## low-density a-InGaZnO4 (ρ = 4.75 g/cm³), metal with a share of the trapped electrons at an O vacancy holding one H (charge -1; with two electrons trapped on metals)
LAK ΔSCF on r2SCAN geometries results
remark: not checked against measurements; a learned potential made the glass; most sites may ionize in a larger cell; some sites aren't minima in HSE06; some sites include a lasting rearrangement of the glass; most sites are probably less stable than at charge +1
site-to-site variation (1σ) in the In 3d core-level shift across the 30 sites where the atom in question is In: 0.41 eV